DFT results

4H-CSi, substitutional boron on the carbon site complexed with substitutional chlorine on the carbon site, 4H polytype, charge -2, on the C site with 4 Si at 1.88 to 1.90 Å and the C site with 4 Si at 1.89 Å, atom: B with 4 Si at 1.86 to 1.92 Å, part of the defect by PBEsol ΔSCF on r2SCAN geometries (remark: such values missed their lab check, which had only other elements) -> core-level B 1s binding-energy shift (relative to B on Si's site at charge -1) -3.55 eV
bare NiSi(010), in the setting Pnma, whose b is the shortest axis, B atom (bonded to 3 H, and to Si and 2 Ni of the surface) of intact adsorbed BH3, coverage 0.89 per nm² by r2SCAN ΔSCF on r2SCAN+rVV10 geometries (remark: not checked against measurements; the thin slab distorts; the surface is metastable, as it has a lower form) -> core-level B 1s binding-energy shift (relative to B bonded to 3 H in gaseous BH3, after adding the adsorbate-free surface's work function) -4.46 eV, initial-state part of the B 1s shift (relative to B bonded to 3 H in gaseous BH3, after adding the adsorbate-free surface's work function) 0.35 eV, final-state (screening) part of the B 1s shift (relative to B bonded to 3 H in gaseous BH3, after adding the adsorbate-free surface's work function) -4.81 eV